Computed values

According to r²SCAN+rVV10, a bilayer of α-In2Se3-type Ga2Se3 (fourfold side up) on α-In2Se3-type Ga2Se3 (fourfold side down) in AbBcA CaBbC stacking (sites lettered from the bottom, anions in capitals) (remark: not checked against measurements; rough, as the fitted sliding curve is poor) has a rigid-layer shear mode frequency of 11.4 cm-1. At the rev-vdW-DF2 level, an antiparallel bilayer of WSi2N4 in AbBcBbA CbBaBbC stacking (sites lettered from the bottom, anions in capitals) (remark: not checked against measurements) shows a rigid-layer shear mode frequency of 7.7 cm-1 and an out-of-plane rigid-layer mode frequency of 25.4 cm-1. According to optB86b-vdW, a bilayer of MoSSe (S-Mo-Se from the bottom) on MoSSe (Se-Mo-S from the bottom) in AbA BaB stacking (sites lettered from the bottom, anions in capitals) (remark: not checked against measurements) has a rigid-layer shear mode frequency of 18.4 cm-1 and an out-of-plane rigid-layer mode frequency of 34.4 cm-1. According to optB86b-vdW, a parallel bilayer of HfS2 in AbC AbC stacking (sites lettered from the bottom, anions in capitals) (remark: not checked against measurements) has a rigid-layer shear mode frequency of 16.8 cm-1 and an out-of-plane rigid-layer mode frequency of 32.2 cm-1.